{"formula": "MgFeGe", "sg": "P4/nmm, #129", "xc": "r²SCAN", "3d-projected local density of states at the Fermi level per eV per iron atom": 0.67, "4s-projected local density of states at the Fermi level per eV per germanium atom": 0.030, "4p-projected local density of states at the Fermi level per eV per germanium atom": 0.41}
{"formula": "FrAlP2S7", "sg": "C2, #5", "xc": "r²SCAN+rVV10", "first-neighbor distance r(P–S) [Å]": 2.02, "first-neighbor distance r(Al–S) [Å]": 2.41, "first-neighbor distance r(Fr–S) [Å]": 3.58}
{"formula": "Cs2BaInBr5", "sg": "Cmc21", "xc": "r²SCAN+rVV10", "mean atoms-in-molecules (AIM) basin volume for Cs [Å^3]": 40.1, "mean atoms-in-molecules (AIM) basin volume for Ba [Å^3]": 28.2, "mean atoms-in-molecules (AIM) basin volume for In [Å^3]": 35.4, "mean atoms-in-molecules (AIM) basin volume for Br [Å^3]": 44.2}
{"formula": "Ba4Fe3S6F4", "sg": "Pnma", "xc": "r²SCAN", "mean atoms-in-molecules (AIM) basin volume for Ba [Å^3]": 24.2, "mean atoms-in-molecules (AIM) basin volume for Fe [Å^3]": 11.9, "mean atoms-in-molecules (AIM) basin volume for S [Å^3]": 28.3, "mean atoms-in-molecules (AIM) basin volume for F [Å^3]": 14.7}